GGA-PBE run on ZrReS4 [P-6m2] finished: magnetic moment = 0.0 μB/atom
PET-OMAD-S (machine-learned potential) run on 4H-SiC [P6₃mc], P63mc configuration 1 prior to optimization finished: enthalpy of formation = -0.3 eV per atom; vs expt.: formation enthalpy = -66.6 kJ/mol (4H)